Calculated properties

[r2SCAN on a learned potential's paths] monoclinic CaBiO2Cl [P2_1/m, no. 11], Cl_{i} diffusion, ion charge: -1, path: the easiest: migration barrier = 0.01 eV